Simulation summary

Calculations on TiNb2V2N5 (space group #156) with HSE yield a density of states within about 0.2 eV of the Fermi energy of 0.186 states/eV per atom.
Calculations on GeCu2O4 (space group Fddd) (+2% biaxial strain in the (110) plane) with HISS yield a lowest ω_opt(Γ) (< 0 if imaginary) of 119.1 cm-1.
With rVV10, we obtain for SbO2At (space group Cmcm) (-2% biaxial strain in the (001) plane) an atomic volume of 21.1 Å3/atom.
With r²SCAN, we obtain for ZnSnBi2 (space group #122) (-0.75% [001] uniaxial strain) an average lateral strain of 0.267 %.
With optB86b-vdW, we obtain for WPt2 (space group #139) an enthalpy of formation of -0.21 eV/atom.
Calculations on Nb2Ta (space group #12) (+1% [100] uniaxial strain) with HSE yield a lowest ω_opt(Γ) (< 0 if imaginary) of 137.8 cm-1.
Calculations on ordered Cd0.25Mg0.75O (space group #115) with HSEsol+SOC yield a calculated bandgap energy of 3.20 eV.
Calculations on AcCuF6 (space group C2/m) (at 5 GPa) with HSE yield a longest Ac–neighbour distance in the first coordination sphere of 2.673 Å and a (V − V0)/V0 of -4.301 %.
With AM05, we obtain for Ag3Si2 (space group #166) a density of states within about 0.2 eV of the Fermi energy of 0.283 states/eV per atom.
With GGA-PBEsol, we obtain for Zr2MoCu (space group #123) a c13 of 97.62 GPa, a c33 of 184.2 GPa, a c44 of 39.12 GPa, a Poisson's ratio (Hill) of 0.357, a longitudinal sound velocity vl (polycrystalline) of 4.932 km s⁻¹ and an isotropic aggregate VS of 2.327 km s⁻¹.
Calculations on AgInRuH6 (space group #149) with TASK yield a calculated bandgap energy of 1.08 eV.
With revTPSS, we obtain for K3TaSeTe3 (space group #160) (remark: doubtful: it includes the strain energy of another functional's geometry) an enthalpy of formation of -0.87 eV/atom.
With r²SCAN, we obtain for Lu4CS3 (space group I4/mmm) (on the lattice of Sc4CS3) a resistivity ρ at 300 K of 14.8 μΩ cm.
Calculations on LaAgMg3In2 (space group P-4m2) with HSEsol yield an atomic volume of 24.5 Å3/atom.
Calculations on MnFeZn4 (space group #123) with HSEsol yield a total magnetic moment per atom of 1.14 μ_B/atom.
With PET-OMAD-S (machine-learned potential), we obtain for rock-salt caesium bromide a Voigt–Reuss–Hill shear modulus of 5.51 GPa, a VRH Young's modulus of 14.35 GPa, a c11 of 28.59 GPa, a c12 of 3.80 GPa, a c44 of 2.98 GPa and a max. Γ phonon freq. (computed cell) of 73.06 cm-1. As measured, CsBr (Pm-3m) has a Young's modulus of 22 GPa. As measured, CsBr (cubic, Pm-3m) has a shear modulus of 8.8 GPa (polycrystal, 293 K).
With GGA-PBEsol, we obtain for Sc4NiIr3 (space group #139) a compression modulus of 165 GPa.
Calculations on Lu3NbN4 (space group Cmmm) with HSE yield a calculated bandgap energy of 0.00 eV.
Calculations on IrPtCu2Al4 (space group #156) with PET-OMat-S (machine-learned potential) yield a Voigt–Reuss–Hill shear modulus of 48.57 GPa, a VRH Young's modulus of 131.1 GPa, a c11 of 225.9 GPa, a c12 of 118.4 GPa, a c13 of 91.58 GPa and a c33 of 252.3 GPa.
Calculations on ordered HgS0.2Se0.8 (space group #160) with Stillinger-Weber (force field) yield a compression modulus of 55 GPa.
With HSE, we obtain for Hf2Zr2CN3 (space group #47) (remark: doubtful: it includes the strain energy of another functional's geometry) an enthalpy of formation of -1.65 eV/atom.
Calculations on Zr2Pd3Ag (space group #99) with r²SCAN yield a calculated bandgap energy of 0.00 eV.
With GGA-PBEsol, we obtain for MgPtSn (space group #216) (remark: without LO-TO splitting) a top zone-centre optical mode of 242 cm-1.
With GGA-PBEsol, we obtain for TiTaN2 (space group #164) a calculated bandgap energy of 0.00 eV.
Calculations on MgS2 (space group #205) with r²SCAN+D3(BJ)-ATM yield a max. Γ phonon freq. (computed cell) of 502.9 cm-1.
With PBEsol+DMFT, we obtain for C15 ZrCo2 (space group #227) a highest long-lived on-site d-electron moment in the paramagnetic (PM) phase of 0.231 μB, a largest instantaneous d-shell magnetic moment of 1.479 μB and a quasiparticle mass renormalization of 1.410.
With GGA-PBEsol, we obtain for HfPt6Ga (space group #123) (remark: without LO-TO splitting) a top zone-centre optical mode of 184 cm-1.
With r²SCAN, we obtain for stannite Cu2CdSiTe4 (space group I-42m) (+1% biaxial strain in the (110) plane) an atomic volume of 28.4 Å3/atom.
Calculations on Ca3Ta2O8 (space group #166) with r²SCAN (remark: without LO-TO splitting) yield a top zone-centre optical mode of 923 cm-1.
With GGA-PBEsol, we obtain for WAlB4 (space group #191) a c33 of 428.8 GPa, a c44 of 70.34 GPa, a Poisson's ratio (Hill) of 0.262, a longitudinal sound velocity vl (polycrystalline) of 7.207 km s⁻¹, an isotropic aggregate VS of 4.093 km s⁻¹ and a ΘD (elastic) of 661.8 K.
With mBEEF, we obtain for RbScC2O6 (space group #148) (remark: doubtful: it includes the strain energy of another functional's geometry) an enthalpy of formation of -2.37 eV/atom.
With SCAN+rVV10, we obtain for Y2Ir2In (space group #71) a density of states within about 0.2 eV of the Fermi energy of 0.680 states/eV per atom.